Computed values

an InSn5(010) slab (Cmmm, no. 65) (14.4 Å thick) was studied in DFT (PBEsol), where its E_vac − EF equals 4.04 eV.
Within r2SCAN+SOC, a neutral Nb monovacancy (next to 4 Ir and 8 Ru) in Nb3Ru7Ir2 (P-4m2, no. 115) (supercell of 48 atoms) (remark: doubtful: the average over energy may be far from the value at the Fermi level itself, and can even change the other way) is found to have a near-Fermi-level density of states (DOS, window half-width ≈ 0.4 eV) of 1.010 states/eV per atom.
Within r2SCAN meta-GGA, Mg2CdHgSe4 (P3m1, no. 156) is found to have a length of lattice vector a of 4.292 Å and a cell length c of 13.92 Å.
Within r2SCAN+SOC, Ru substituting for Ta (site 1 of 3) in Ta3Nb2C2N3 (P3m1) (1 in 12) is found to have a near-Fermi-level density of states (DOS, window half-width ≈ 0.4 eV) of 0.324 states/eV per atom.
A neutral Mo monovacancy (site 4 of 4) in ordered MoS0.25Te1.75 (P1, no. 1) (24-atom supercell, elemental reference states) was studied in optB88-vdW (remark: doubtful: it includes the strain energy of another functional's geometry), where its E_form equals 2.53 eV.
a CaRuGa2(100) slab (Pnma, no. 62) (11.0 Å thick) was studied in r2SCAN-L, where its E_vac − EF equals 4.03 eV.
Within r2SCAN meta-GGA, a MgNi(10-10) slab (P63/mmc, no. 194) (8.6 Å thick) is found to have an E_vac − EF of 3.91 eV.
a Ba2MoO4(001) slab (I4/mmm, no. 139) (13.5 Å thick) was studied in CHGNet 0.3.0 (machine-learned potential), where its surface energy equals 0.24 J/m2.
Within DFT-LDA, rhombohedral BiAlO3 (R3c, no. 161) is found to have a hole effective mass mh* harmonically averaged over directions of 1.657 mₑ.
Within optPBE-vdW, a L12 TaRh3(111) slab (8.9 Å thick) is found to have an E_vac − EF of 5.11 eV.
Within r2SCAN meta-GGA, MnCo4Ga3 (R-3m, no. 166) is found to have a largest on-site spin moment of 3.366 μB.
Neutral interstitial Sr in SrCaGa4O8 (Imm2, no. 44) (28-atom supercell, elemental reference states) was studied in r2SCAN meta-GGA, where its E_form equals -0.55 eV.